Compound  Space group  Case  Theory  Result
rhombohedral AgRh$_{4}$Hf$_{3}$  #166  -  r2SCAN meta-GGA  N(E$_{F}$) with SOC 0.60 per eV per atom
tetragonal IrNi$_{4}$Y$_{2}$As$_{3}$  #115  -  r2SCAN meta-GGA  ε$_{2}$^inter(3 eV) 11; ε$_{2}$^inter(5 eV) 8.4
orthorhombic PuAlBa$_{2}$S$_{5}$  #36  -  r2SCAN+rVV10  nearest-neighbour bond length d(Al–S) 2.20 Å; nearest-neighbour bond length d(Pu–S) 2.68 Å; nearest-neighbour bond length d(Ba–S) 3.11 Å
Y3Ag2Zn  P4/mmm  -  r2SCAN meta-GGA  maximum ρλ over the transport axes 16.6 ×10⁻¹⁶ Ω m²
SrCa2WN4  Pbca  -  r2SCAN shifted to the HSE06 gap  absorption threshold for vertical transitions at α = 1 μm⁻¹ 3.79 eV; theoretical E$_{onset}$ − E$_{g}$ 0.08 eV; absorption threshold for vertical transitions at α = 10 μm⁻¹ 3.95 eV; direct absorption coefficient at 589 nm 0.00 per μm; theoretical maximum power conversion efficiency of a 0.5 μm thick solar cell from direct absorption 0.3 %
RuPSe  P21/c  -  HSE06 hybrid DFT  theoretical energy band gap 0.82 eV
triclinic ScPSe$_{2}$S$_{2}$  #2  -  r2SCAN+rVV10 shifted to the HSE06 gap  theoretical E$_{onset}$ − E$_{g}$ 0.33 eV; absorption threshold for vertical transitions at α = 10 μm⁻¹ 3.28 eV; direct absorption coefficient at 589 nm 0.00 per μm; theoretical maximum power conversion efficiency of a 0.5 μm thick solar cell from direct absorption 10.9 %
triclinic PaRbI$_{2}$Br$_{8}$  #2  -  r2SCAN+rVV10  principal EFG component V$_{zz}$ at the Rb site 1.98 ×10²¹ V/m²; (V$_{xx}$ − V$_{yy}$)/V$_{zz}$ at the Rb site 0.37; absolute value of the nuclear quadrupole coupling constant of rubidium 6.39 MHz; highest nuclear quadrupole resonance frequency of rubidium 3.27 MHz; principal EFG component V$_{zz}$ at the Pa site 11.2 ×10²¹ V/m²; (V$_{xx}$ − V$_{yy}$)/V$_{zz}$ at the Pa site 0.28
monoclinic SnIn$_{3}$S$_{6}$  #11  -  r2SCAN+rVV10  principal EFG component V$_{zz}$ at the Sn site 5.49 ×10²¹ V/m²; (V$_{xx}$ − V$_{yy}$)/V$_{zz}$ at the Sn site 0.58
Sc2AlGeC  P4/mmm  -  r2SCAN meta-GGA  elastic constant C$_{11}$ 227 GPa; elastic constant C$_{12}$ 55.2 GPa; elastic constant C$_{13}$ 59.8 GPa; elastic constant C$_{33}$ 252 GPa; elastic constant C$_{44}$ 76.7 GPa; elastic constant C$_{66}$ 37.8 GPa
hexagonal Ga$_{2}$Ir$_{3}$Ba  #191  -  r2SCAN meta-GGA  N(E$_{F}$) with SOC 0.58 per eV per atom
monoclinic Sn$_{6}$Au$_{3}$Ni  #14  119Sn Mössbauer spectrum  r2SCAN meta-GGA  mean IS (vs. CaSnO$_{3}$ or SnO$_{2}$) 2.37 mm/s